According to DFT-HSE06, CsAg2RhCl6 (R-3, No. 148) has a calculated Eg^dir of 3.172 eV. At the DFT (LDA) level, Mg2ZnO3 (I4/mmm, No. 139) shows a calculated Eg^dir of 3.364 eV. According to HISS+SOC, NaIn3P2Te2 (P-4m2, No. 115) has a calculated Eg^dir of 1.482 eV. At the B3PW91 level, KNaZn2P2 (P4mm, No. 99) (fixed RbNaZn2P2 cell) shows a calculated Eg^dir of 1.568 eV. At the RS-DDH level, Y2Sc2AlN5 (R-3m) shows a calculated Eg^dir of 2.031 eV. At the r2SCAN+D3(BJ)-ATM+SOC level, PtSSe (C2/m, No. 12) (biaxially strained by +2.4% in the (100) plane, cell otherwise fixed) shows a calculated Eg^dir of 1.101 eV. According to HSE12s, B2AsSb (R3m, No. 160) has a calculated Eg^dir of 2.109 eV. According to HSEsol, Pb2ZnSn3S6 (C2/m, No. 12) (fixed Pb2CdSn3S6 cell) has a calculated Eg^dir of 1.002 eV.